Simulation summary

DFT-PBEsol gives Ni3CuAl3 (R3m) an average DOS within approximately ±0.2 eV of the Fermi level of 0.937 states/eV per atom.

DFT-HSE06 predicts that Pd2ZrSr (#123) has an average DOS within approximately ±0.2 eV of the Fermi level of 0.547 states/eV per atom and a mean Fermi speed of 4.698 10⁵ m/s.

DFT-PBEsol gives the ZnCuLa2Si2(11-20) surface (#187) (6.2 Å film) an average DOS within approximately ±0.2 eV of the Fermi level of 0.746 states/eV per atom.

HSE03 gives the Sn2CuLa8(010) surface (#2) (6.4 Å film) an average DOS within approximately ±0.2 eV of the Fermi level of 0.643 states/eV per atom.

DFT-r2SCAN predicts that a (10-10) film of Sc2InN (about 14 Å thick (on the ordered crystal's own axes), with Ga for the outermost In) has an average DOS within approximately ±0.2 eV of the Fermi level of 0.629 states/eV per atom.

EV93 gives Tl3Eu (#221) an average DOS within approximately ±0.2 eV of the Fermi level of 0.724 states/eV per atom, a mean Fermi speed of 6.147 10⁵ m/s, a spin polarization near the Fermi level of 26.12 % and a maximum local spin moment of 6.579 μB.

DFT-PBEsol predicts that the (010) surface of WMoGe4 (Cmmm) (16.4 Å film) has an average DOS within approximately ±0.2 eV of the Fermi level of 0.588 states/eV per atom.

r²SCAN+rVV10 predicts that the FeZr3N(110) surface (#63) (12.5 Å film) has an average DOS within approximately ±0.2 eV of the Fermi level of 0.684 states/eV per atom.

DFT-HSE06 gives the (001) surface of ZrFe4Si2 (P42/mnm) (3.7 Å film) an average DOS within approximately ±0.2 eV of the Fermi level of 0.321 states/eV per atom, a spin polarization near the Fermi level of -99.90 % and a maximum local spin moment of 3.207 μB.

DFT-HSE06 predicts that AlZnSrBa (#160) has an average DOS within approximately ±0.2 eV of the Fermi level of 0.914 states/eV per atom and a mean Fermi speed of 2.918 10⁵ m/s.

DFT-HSE06 gives the PdPt4Fe5(110) surface (#123) (5.7 Å film) an average DOS within approximately ±0.2 eV of the Fermi level of 0.410 states/eV per atom, a spin polarization near the Fermi level of -38.64 % and a maximum local spin moment of 3.659 μB.

DFT-HSE06 predicts that a (100) film of Hf2In5 (about 10 Å thick, with Zn for the outermost In) has an average DOS within approximately ±0.2 eV of the Fermi level of 0.668 states/eV per atom.

DFT-PBEsol gives the VHf2CN2(11-20) surface (#156) (4.7 Å film) an average DOS within approximately ±0.2 eV of the Fermi level of 0.618 states/eV per atom.

SG4 predicts that a (001) thin film of Pb8Te (about 10 Å thick) has an average DOS within approximately ±0.2 eV of the Fermi level of 0.513 states/eV per atom.

DFT-HSE06 gives the Al5Ni2TaTi2(101) surface (#127) (7.1 Å film) an average DOS within approximately ±0.2 eV of the Fermi level of 0.486 states/eV per atom.

rev-vdW-DF2 gives the PdPtMg3(110) surface (#63) (8.8 Å film) an average DOS within approximately ±0.2 eV of the Fermi level of 0.334 states/eV per atom.